Simulation summary

compound & system & functional & remark & result \\
\hline
scandium trialuminide & (132) surface, L12 structure, unreconstructed, vicinal to (111), lowest-energy edge termination in PBEsol at midway chemical potentials, whose least coordinated atom is Sc with 6 neighbours, with 0.33 more Sc atoms per period than the crystal and its terraces would have & PBEsol & not checked against measurements & E_surf (chemical potentials midway between the pure elements' limits) 1.66 J m⁻² \\
short-circuited Mo(110)/Pca2_1-Hf₀.₅Zr₀.₅O₂(001)/Mo(110) heterostructure & 8 cation planes thick, ordered alloy, bcc Mo strained to fit the film, abrupt single-domain model, polarization counted from cubic fluorite, with 1/2 O added and 1/2 H added for each outermost cation at its top interface, at the top electrode & r2SCAN+rVV10 & this method missed its lab check; includes any change in the interface's bonding & ΔφBn on switching P from pointing toward the electrode to pointing away from it 0.34 eV; n-type Schottky barrier shift for P away from the electrode relative to P toward it, rescaled to a thick ferroelectric layer 0.35 eV; λ_eff 0.029 Å \\